First-principles data

r2SCAN+U predicts that orthorhombic MnFe2IrO6 [#73] has an enthalpy of formation of -1.5 eV/atom.